Computed values

* TaMo2 (Fmmm): PBE volume 16.5 Å³/atom